First-principles data

Li2RuO3 (space group C2/m) / r²SCAN / formation enthalpy: -1.71 eV atom⁻¹
matlockite-type BaClF (space group P4/nmm) / r²SCAN / formation enthalpy: -3.64 eV atom⁻¹
magnesium metaborate (space group Pbcn) / r2SCAN+rVV10 / formation enthalpy: -2.73 eV atom⁻¹
YMgSb (space group I4/mmm) / r2SCAN+rVV10 / formation enthalpy: -0.87 eV atom⁻¹
La2Zn2Cl (space group R-3m) / r²SCAN / formation enthalpy: -1.03 eV atom⁻¹
Ta3Ga2 (space group P4/mbm) / r²SCAN / formation enthalpy: -0.36 eV atom⁻¹
BaSe3 (space group P-421m) / r2SCAN+rVV10 / formation enthalpy: -1.27 eV atom⁻¹
Ta2Te (space group P4/nmm) / rev-vdW-DF2 / formation enthalpy: -0.20 eV atom⁻¹
double perovskite Ba2MnWO6 (space group Fm-3m) / r²SCAN / formation enthalpy: -2.79 eV atom⁻¹
BaSrO2 (space group R-3m) / r²SCAN / formation enthalpy: -2.81 eV atom⁻¹
Ag2InBSe4 (space group I-4) / r2SCAN+rVV10 / formation enthalpy: -0.31 eV atom⁻¹
NaSrBr3 (space group R-3) / r2SCAN+rVV10 / formation enthalpy: -2.13 eV atom⁻¹